Simulation summary

[PBEsol + Kubo-Greenwood] RuAl (Pm-3m), randomly placed Nb atoms on Al sites, 11.8 per 100 lattice sites, or 24% of the Al sites, atoms at rest, averaged over directions: residual resistivity = 66.8 μΩ cm, residual resistivity per defect concentration = 5.7 μΩ cm per % of sites